DFT results

When YLuCo6B4 (space group P6/mmm) is calculated with PBEsol, the ρ_calc is 8.790 g/cm³, the average nearest-neighbour interatomic distance is 2.184 angstrom, the lattice parameter a is 4.917 angstrom, the cell length c is 5.962 angstrom, the average distance from Y to its 20 nearest neighbors is 2.878 angstrom and the average distance from Lu to its 20 nearest neighbors is 2.871 angstrom.